## hydroxylated (101) face of α-cristobalite SiO2 with 4.9 OH nm⁻² present as single silanols, band of the O-H stretch of weakly hydrogen-bonded OH bonded to Si (the higher in wavenumber of 2 such; 2 modes per cell) at the reacting site before the step O-H* + SiMe3(NC4H8) → O-SiMe2(NC4H8)* + CH4, 1.6 nm² cell
PBEsol results
remark: not checked against measurements
infrared intensity (per cell, field normal to the surface): 2.9 km/mol